Simulation summary

According to DFT (r2SCAN), the 18 non-hydroxyl O atoms (those within 4 Å of the defect) at an O vacancy holding two H (charge +2; as one H on metal and a hydroxyl; the missing O was bonded to 2 Ga and 1 Zn; nearest metals Ga at 1.9 Å, Ga at 1.9 Å, Zn at 2.6 Å, In at 3.6 Å and Ga at 3.8 Å) in InGaZnO4 (amorphous, low density, 5.24 g/cm³) (remark: not checked against measurements; a learned potential made the glass; without the cell's charged background, about 0.2 eV higher per unit of positive charge) has a mean initial-state O 1s binding-energy shift (relative to the same atoms without the defect) of 0.06 eV.